crystal	symmetry	system	functional	remark	substitutional energy [eV]
Co2As	P-62m	Si substituting for As (site 1 of 2), 1 in 9	PET-OMat-S (machine-learned potential)	-	-0.86
CdHg2S2Se	C2	Cl substituting for Se, 1 in 4	r2SCAN+D3(BJ)	-	0.27
LaPt$_2$SnP	Cmme	carbon replacing phosphorus ($\mathrm{C_{P}}$), 1-in-6 replacement	DFT-r2SCAN	-	3.61
B2 CoGa	-	lead replacing gallium ($\mathrm{Pb_{Ga}}$), 1-in-16 replacement	DFT-r2SCAN	doubtful	2.43